Computed values

AgCuTi2 in P3m1; SevenNet-0 (machine-learned potential); E_f -0.02 eV/atom
HfSiC2 in P-4m2; PET-OMAD-S (machine-learned potential); E_f 0.01 eV/atom